Computed values

| Compound | Case | Theory | max. bond angle Cl-Nb-P [deg] |
|---|---|---|---|
| gaseous NbCl5(PMe3)⁺ | doublet, cation of: pentachloro(trimethylphosphine)niobium | ωB97X-D3(BJ) | 167 |